First-principles data

Calculations on interstitial H near the interfaces of the Si(001)/SiO2/HfO2 stack (0.5 Å into a-SiO2 from interface 4, where SiO2 meets the lower (001) face of Si, +1 charge: 1 O neighbour(s), -1 charge: 1 Si neighbour(s)) with HSE (remark: one site in one model; its depth differs with its charge) yield a net spin polarization N↑ − N↓ in charge state -1 of 0.00 Bohr magnetons, a length of the shortest bond formed by the H atom, with Si, charge state -1 of 1.450 angstrom and a q_IAO(H), charge state -1 of -0.16 e.

With HSE, we obtain for near-interface V_N, SiO2 on the polar faces of Al0.25Ga0.75N (3.2 Å inside Al0.25Ga0.75N from its N-polar (000-1) interface with SiO2 (interface 2), bonded to 2 Al and 2 Ga) (remark: one site in one model) a net spin polarization N↑ − N↓ in charge state +1 of 0.00 Bohr magnetons and a closest Al···Ga approach across the vacancy at charge state +1 of 3.00 angstrom.

Calculations on a near-interface O vacancy at the nitrided SiO2/Si(001) interface (at a depth of 0.1 Å in amorphous SiO2 from interface 1, 2-fold coordinated by Si) with HSE (remark: one site in one model) yield a net spin polarization N↑ − N↓ in charge state 0 of 0.00 Bohr magnetons and a d(Si–Si), shortest across the vacancy in the 0 charge state of 2.44 angstrom.

Calculations on an O vacancy with added NH near the interface of monoclinic HfO2(001) on amorphous SiO2 (within non-crystalline SiO2, 6.2 Å from interface no. 1) with HSE (remark: one site in one model) yield a net spin polarization N↑ − N↓ in charge state +1 of 1 Bohr magnetons and a Hirshfeld spin population of the most spin-polarized atom, N, charge state +1 of 0.70 Bohr magnetons.

Calculations on interstitial H at the interfaces of Si3N4 on both polar surfaces of GaN (interface 2: Si3N4 on the (000-1) N-terminated face of GaN, site 2.5 Å into the GaN, bonded to 1 N at q = +1, to 2 Ga at q = -1) with HSE (remark: one site in one model) yield a net spin polarization N↑ − N↓ in charge state -1 of 0.00 Bohr magnetons, a length of the shortest bond formed by the H atom, with Ga, charge state -1 of 1.641 angstrom and a q_IAO(H), charge state -1 of -0.21 e.

Calculations on interstitial H near the interface of Al2O3 on In0.5Ga0.5As(110) (0.2 Å into the amorphous Al2O3 from interface 2, the lower (110) face of In0.5Ga0.5As against Al2O3, bonded to 1 As at charge +1, bonded to 1 Al + 1 Ga at charge -1) with HSE (remark: one site in one model) yield a net spin polarization N↑ − N↓ in charge state +1 of 0.00 Bohr magnetons, a length of the shortest bond formed by the H atom, with As, charge state +1 of 1.510 angstrom and a q_IAO(H), charge state +1 of -0.03 e.

With HSE, we obtain for a Si vacancy near the interface of SiO2 on the polar faces of 4H-SiC (model 4) (1.3 Å into the 4H-SiC from interface 2, the C face, (000-1), of 4H-SiC against SiO2, at a site bonded to 4 C) (remark: one site in one model; the defect moves or rebonds away from this site) a net spin polarization N↑ − N↓ in charge state +2 of 0.00 Bohr magnetons and a d(C–C), shortest across the vacancy in the +2 charge state of 1.51 angstrom.